Simulation summary

Within r2SCAN-D4//PBE0-D3(BJ), the gas-phase reaction SiCpH3 → SiH3 + Cp (remark: not checked against measurements) is found to have a bond dissociation energy at 298 K (as an enthalpy) of 271.5 kJ mol⁻¹. Atomic site-swapping disorder in Mo3Si (trimolybdenum silicide) in Pm-3n, No. 223 (degree of long-range order η = 0.75, 1 for perfect order, 0 for a random alloy) was studied in PBEsol, where its smallest nearest-neighbour separation between silicon atoms equals 2.52 Å, its d_min(Si–Mo) equals 2.37 Å and its smallest nearest-neighbour separation between molybdenum atoms equals 2.39 Å. a SrTiO3/CaHfO3 superlattice (perovskite structure, (111) orientation) (2 and 2 cation planes in turn, stress-free, space group R3, pseudocubic axes a ≤ b ≤ c, single domain at 0 K and fixed strain) was studied in r2SCAN+rVV10 with PBEsol's Born charges and ε∞ (remark: this method missed its lab check; the cell is polar, so this may be a frozen ferroelectric's response; omits the quantum motion that keeps real SrTiO3 non-polar), where its avg. static dielectric constant κ equals 38.5, its static permittivity ε_⊥ perpendicular to the layers equals 37.6, its total (electronic + ionic) dielectric constant along a equals 38.4, its static relative permittivity along the b axis equals 38.6 and its static permittivity ε_c equals 38.6. The reaction Mg (adatom) + Al (top layer) → Mg (top layer) + Al (adatom) (incorporation of an adatom) on clean AlN (11-20) (periodic surface cell, 1.07 nm²) was studied in HSE06-D3(BJ)//r2SCAN+rVV10 (remark: not checked against measurements), where its E_incorp (negative if energetically favourable) equals 0.64 eV. Within transition-state theory on rev-vdW-DF2//r2SCAN+rVV10, PH3 adsorbed on amorphous SiO2 with 4.1×10¹⁴ OH/cm² (1.45 nm² supercell, gas pressure 10 Pa) (remark: not checked against measurements; one patch of a glass that a learned potential made; the slab has a lower form) is found to have a log10(equilibrium coverage) of the molecularly adsorbed species at 250 °C, as a fraction of sites and with reactions neglected of -6.7. the gas-phase dissociative electron attachment e⁻ + WCl5(OiPr) → WCl5 + OiPr⁻ was studied in r2SCAN-D4//ωB97X-D3(BJ) (remark: not checked against measurements), where its thermochemical threshold at 0 K equals 1.41 eV. The reaction [C2H3O2]* + MoCl5 → Cl* + [C2H3O2]MoCl4* at a full inhibitor layer of acetic acid (bound by AcOH + OH* → C2H3O2* + H2O; 4.5 per nm²) on hydroxylated monoclinic ZrO2(-111) with 4.5 bridging OH nm⁻² (1.33 nm² supercell, gas pressure 10 Pa) was studied in transition-state theory on HSE06-D3(BJ)//r2SCAN+rVV10 (remark: not checked against measurements; an unconfirmed saddle; other bonds change too; with estimated vibrations), where its log10(k/s⁻¹) from the adsorbed state at 400 °C equals 5.7. the CH3NC(CH3)NCH2/CoSi(100) adsorption system (Co/Si-terminated, 6.8 SiCl/nm² preadsorbed) (cell cross-section 1.17 nm^2) was studied in rev-vdW-DF2 (remark: the layer rearranges into a higher form than its reference, and a lower one may exist; an adsorbed state may be short-lived; the layer has a lower arrangement that the search missed), where its net atoms-in-molecules (AIM) charge of the adsorbate equals -1.17 e, its adsorbate-induced work function change equals -0.51 eV and its highest harmonic vibrational frequency of the adsorbate equals 3075 cm-1. V_O–N complex near the a-HfO2/a-InGaZn4O7 interface (0.9 angstroms inside the InGaZn4O7 (amorphous) from interface 2) was studied in HSE06 (remark: one site in one model; a metastable level; the glass itself may hold the carrier; includes a wider rearrangement of the stack; this method missed its lab check), where its +3/+2 CTL referenced to the VBM of amorphous InGaZn4O7 equals 2.08 eV, its +2/+1 CTL referenced to the VBM of amorphous InGaZn4O7 equals 2.33 eV and its +1/0 CTL referenced to the VBM of amorphous InGaZn4O7 equals 2.38 eV. An O atom (bonded to 1 Ga and 3 Zn; 2.43 Å from the defect) at interstitial H (charge -1; as H on metal; nearest metals Ga at 1.7 Å, Zn at 2.0 Å, Zn at 2.4 Å, Zn at 2.8 Å and Zn at 3.2 Å) in amorphous In-Ga-Zn oxide (In:Ga:Zn = 2:1:3) was studied in LAK on r2SCAN geometries (remark: such values missed their lab check; a learned potential made the glass; usually not the lowest form at this charge; the sign means little, as η is near 1), where its ¹⁷O quadrupolar coupling constant C_Q equals 2.60 MHz. Ti vacancy in TiSi in Pnma was studied in RPBE + dilute-defect thermodynamics (remark: the same calculation in r2SCAN missed its lab check on diffusion in compounds), where its E_f^eff (300 °C, stoichiometric) equals 2.09 eV, its effective defect formation energy E_f,eff from the local Arrhenius slope of concentration at 300 °C, off-stoichiometric with 0.2 at.% excess Si equals 0.47 eV and its effective defect formation energy E_f,eff from the local Arrhenius slope of concentration at 300 °C, off-stoichiometric with 0.2 at.% excess Ti equals 3.68 eV. MoCl5 adsorbed on bare anatase TiO2(101) (coverage 0.86 per nm², intact) was studied in r2SCAN+rVV10, where its net QTAIM charge of the adsorbate equals -0.28 e, its vacuum energy level shift on adsorption equals 0.57 eV and its unsigned net spin moment of the adsorbate by Hirshfeld population analysis equals 1.01 μ_B. Within LAK on r2SCAN geometries, an O atom (bonded to 4 In at 2.08 to 2.54 Å) in amorphous-phase In2O3 (no defects, quench #1) (remark: such values missed their lab check; a learned potential made the glass) is found to have a ¹⁷O quadrupolar coupling constant C_Q of -2.60 MHz. Within r2SCAN+rVV10, Sr-site-substituted SrTiO3 in the perovskite structure (3 Ba per 4 f.u.) (lowest arrangement found, (001) film clamped to the lattice of SrVO3, space group P4mm, pseudocubic axes a ≤ b) (remark: not checked against measurements; functionals give different forms of the perovskite cell; for one orientation of the dopants) is found to have a lattice parameter a of 3.818 Å, a lattice parameter b of 3.818 Å, a lattice constant c of 4.273 Å, a volume per f.u. of 62.30 Å3 and a ⟨B–X–B⟩ angle (B = octahedral cation, X = bridging anion) of 169.8 deg. Within r2SCAN, an H atom (neighbours Zn at 1.79 Å (which has 4 O), In at 1.97 Å (4 O); nearest O at 2.63 and 2.71 Å) at interstitial H (charge -1; as H on metal; nearest metals Zn at 1.8 Å, In at 2.0 Å, Ga at 2.8 Å, Ga at 3.1 Å and In at 3.2 Å) in amorphous-phase InGaZnO4 (remark: such values missed their lab check, which had only other elements; a learned potential made the glass; usually not the lowest form at this charge) is found to have a ²H quadrupole coupling C_Q (eQV_zz/h) of 0.053 MHz and a quadrupolar asymmetry of 0.12. MoO2Cl2 adsorbed on a full inhibitor layer of pyridine (bound by pyridine → C5H4N* + ½ H2; 4.7 per nm²), less one molecule per cell, on pristine Cu(111) (simulation cell cross-section 1.48 nm²) was studied in transition-state theory on optB88-vdW//r2SCAN+rVV10 (remark: not checked against measurements; the inhibitors move aside, over an unknown barrier; with estimated vibrations), where its activation energy of non-dissociative desorption at 400 °C (Arrhenius) equals 1.21 eV, its log10 of the molecular desorption rate constant in s⁻¹ at 250 °C equals 5.7, its log10 of the molecular desorption rate constant in s⁻¹ at 400 °C equals 8.4 and its log10 of the molecular desorption rate constant in s⁻¹ at 550 °C equals 10.0. Within RPBE + defect scattering theory, beryllium on a lattice site (BeTa) in Ta (tantalum metal) in Im-3m, No. 229 is found to have a specific residual resistivity (dilute limit) of 5.13 μΩ cm per at.%. The iron-zinc pair (Fe_i–Zn_Si) in Si (silicon) (charge -1, spin 3/2, about C3v symmetry, nucleus: Si with 4 Si at 2.34 to 2.36 Å, 4.8 Å from the atom with the most spin, mean of 3 alike) was studied in PBEsol on HSE06 geometries (remark: the isotropic part lacks core polarization), where its Si-29 contact hyperfine constant equals -1.15 MHz and its anisotropic HF interaction constant b for ²⁹Si (defined by A∥ = a + 2b) equals -1.05 MHz. Within harmonic transition-state theory on optB88-vdW//rev-vdW-DF2, C2H4* → CH2CH* + H* on Co(0001) (remark: the same calculation in rev-vdW-DF2 missed its lab check on barriers) is found to have a log10 k_f(200 °C) in s⁻¹ of 7.8, a log10 k_f(300 °C) in s⁻¹ of 8.7, a log10 k_f(400 °C) in s⁻¹ of 9.4, a common logarithm of the rate constant of the back reaction in s⁻¹ per site, at 300 °C and unit coverages of 8.5 and a log10 of the reactive sticking coefficient at 300 °C of 0.0. a free-standing (-111) film of 5 cation layers cut from monoclinic (P21/c) HfO2 (1×2 cell, bare) was studied in r2SCAN+rVV10 (remark: not checked against measurements), where its ⟨M–O⟩ bond length of 2-coordinated surface O atoms equals 1.97 Å, its Bader partial charge averaged over surface oxygen atoms bridging 2 cations equals -1.21 e, its ⟨M–O⟩ bond length of 3-coordinated surface O atoms equals 2.13 Å, its Bader partial charge averaged over surface oxygen atoms bridging 3 cations equals -1.33 e, its ⟨M–O⟩ bond length of 4-coordinated surface O atoms equals 2.18 Å and its Bader partial charge averaged over surface oxygen atoms bridging 4 cations equals -1.35 e. the all-(111) fcc Rh/rock-salt TaN/fcc Rh junction with 15 atomic planes of Ta-terminated TaN (bottom layer first, near-coincidence cell with 4, 3 and 4 surface unit cells, strain no more than 0.1%, twist angles between neighbouring crystals' close-packed directions θ_1 = 30°, θ_2 = 30°, leads mutually twinned) was studied in r2SCAN (remark: an idealized interface; a lower structure may exist), where its interlayer separation, TaN to upper rhodium equals 2.17 Å, its smallest nitrogen-rhodium distance between the TaN and the upper Rh equals 3.53 Å and its smallest tantalum-rhodium distance between the TaN and the upper Rh equals 2.41 Å. Fe substituting for Al at the (112) antiphase boundary in NiAl (nickel monoaluminide) in Pm-3m, No. 221 (displacement vector 1/2[11-1]) was studied in RPBE on r2SCAN geometries (remark: not checked against measurements), where its segregation energy at the site closest to the fault plane (negative = bound) equals -0.326 eV. Within r2SCAN+rVV10, a shorted capacitor of polar (Pca21) Hf0.5Zr0.5O2 (001) between Rh(110) electrodes (8 cation planes thick, ordered alloy, fcc Rh strained to fit the film, abrupt single-domain model, polarization counted from cubic fluorite, planes counted from the interface that the polarization points away from) (remark: not checked against measurements) is found to have an average atoms-in-molecules (AIM) charge per cation in cation layer 7 of 2.67 e and an average atoms-in-molecules (AIM) charge per cation in cation layer 8 of 2.44 e. Within HSE06, antiperovskite PbLa3C (r2SCAN lattice parameters and atomic positions) is found to have a ρ₀λ product (constant mean free path approximation) of 25.5 ×10⁻¹⁶ Ω m².